NbSSe (R3m, rhombohedral), nanosheet, 4 monolayers by PBE+D3(BJ) (remark: doubtful) => work function 5.9 eV
Hf3ZrSe4Te3S, nanosheet by DFT (PBEsol) => mean NN distance 2.663 angstrom, thickness d from the bottommost to the topmost atom 3.421 angstrom, cell length a 7.509 angstrom, Hf–neighbour distance averaged over the 6 closest atoms 2.705 angstrom, Zr–neighbour distance averaged over the 6 closest atoms 2.773 angstrom